DFT results

fluorite CaF2, fluorine–calcium divacancy (V_{F}–V_{Ca}), charge -1, atom: Ca with 7 F at 2.22 to 2.35 Å, 2.5 Å from the defect by r2SCAN ΔSCF (remark: such values missed their lab check, which had only other elements) => ΔBE(Ca 2p) vs. defect-free bulk -0.46 eV, initial-state component of the calcium 2p XPS chemical shift, referenced to the defect-free host -0.45 eV, final-state contribution to the Ca 2p core-level shift relative to the perfect crystal -0.01 eV